Calculated properties

Q: What does DFT-PBEsol give for a Ge<sub>3</sub>SeTe<sub>2</sub>(11-20) slab in P3m1 (8.2 Å film)?
A: The ionization potential is 4.67 eV.

Q: What does DFT (r2SCAN) give for an Ir<sub>V</sub> center in alpha-zinc orthovanadate (1 in 4)?
A: The lattice constant a is 6.065 Å, the lattice constant b is 11.57 Å, the lattice constant c is 8.291 Å, the mean distance from the doped site to its 4 nearest neighbours is 1.867 Å and the change in volume per atom is 0.992 %.

Q: What does optPBE-vdW give for a neutral Si<sub>Bi</sub> center (site 2 of 2) in La<sub>8</sub>SiBi<sub>5</sub> in I-4 (28-atom cell, from the pure elements) (remark: doubtful: it includes the strain energy of another functional's geometry)?
A: The formation energy is 0.69 eV.

Q: What does hybrid DFT (HSE06) give for a neutral V<sub>F</sub> center (site 1 of 3) in KFeAgF<sub>6</sub> in C2 (27-atom cell) (remark: doubtful: two programs disagree under PBEsol)?
A: The computed widest gap near the Fermi level is 1.958 eV.

Q: What does HSE06+D3(BJ) give for a neutral V<sub>Nb</sub> center (site 1 of 2) in PtTiNb<sub>2</sub>S<sub>8</sub> in P3m1 (36-atom cell, from the pure elements) (remark: doubtful: it includes the strain energy of another functional's geometry)?
A: The formation energy is 6.06 eV.

Q: What does PET-OMat-S (machine-learned potential) give for a La<sub>2</sub>Ni<sub>2</sub>Ga(100) slab in C2/c (13.6 Å film)?
A: The surface energy is 0.75 J/m².

Q: What does PET-OMat-S (machine-learned potential) give for NiGaF<sub>6</sub> in R-3?
A: The lowest optical phonon at the zone centre (negative if imaginary) is 139.8 cm⁻¹.

Q: What does DFT (r2SCAN) give for a neutral V<sub>Sr</sub> center (14-fold site) in Sr<sub>5</sub>Ge<sub>2</sub>Sb in Fmmm (32-atom cell, from the pure elements)?
A: The formation energy is 0.93 eV.